First-principles data

We ran r2SCAN on Y₃CoSi₂ (Pnma) and found that its bulk modulus is 78 GPa.
When C₇H₈ClCuN₃O₂ (P1̄) is calculated with r²SCAN+rVV10, the bulk modulus is 21 GPa.
We ran r2SCAN on YMn2Ga5 (I4/mmm) and found that its bulk modulus is 83 GPa.
When nickel niobate (Pbcn) is calculated with r²SCAN+U, the bulk modulus is 166 GPa.